Computed values

| Compound | Symmetry | System | Method | Result |
|---|---|---|---|---|
| InCr3O4Cl4 | Fmm2 | - | rev-vdW-DF2 | cell parameter a 6.611 angstrom; lattice parameter b 7.770 angstrom; c lattice constant 15.69 angstrom; theoretical density 3.927 g/cm^3; average distance from each atom to its closest neighbor 2.120 angstrom; average layer-to-layer distance 7.845 angstrom |
| tetragonal ordered MgS0.8Se0.2 | No. 119 | P_{S} center (site 2 of 2), 12.5% P | PBEsol | cell parameter a 4.050 angstrom; c lattice constant 28.68 angstrom; average nearest-neighbor distance at the 4-coordinate dopant site 2.525 angstrom; volume change per atom 1.296 % |